r2SCAN, of the electrons alone, at long wavelengths gives KNbWO6 (Cc) an optical index n of 2.066 and a birefringence δ of 0.129.

r2SCAN, of the electrons alone, at long wavelengths gives LiBF₄ (lithium borofluoride) (Pnma, #62) an optical index n of 1.344 and a birefringence δ of 0.000.

r2SCAN, of the electrons alone, at long wavelengths gives AcBa₂IN₂ (Pc, #7) an optical index n of 2.481 and a birefringence δ of 0.099.

r2SCAN, of the electrons alone, at long wavelengths predicts that BaGeLi₂Se₄ (I4̄2m, #121) has an optical index n of 2.276 and a birefringence δ of 0.003.

r2SCAN, of the electrons alone, at long wavelengths predicts that Cs₂Te₃ (Cmc2₁, #36) has an optical index n of 2.538 and a birefringence δ of 0.989.

r2SCAN, of the electrons alone, at long wavelengths gives anatase titanium(IV) oxide an optical index n of 2.452 and a birefringence δ of 0.090. Experimentally, it has a refractive index of 2.6 (anatase, at 589 nm, single listed index) and a size of the birefringence of 0.073 (anatase, at 589 nm, uniaxial negative).

r2SCAN, of the electrons alone gives Li4HfTe2I4 (P2/m) an optical index n of 2.448 and a birefringence δ of 0.687.

r2SCAN, of the electrons alone gives BaCuLaS₃ (Cmcm, #63) an optical index n of 2.430 and a birefringence δ of 0.186.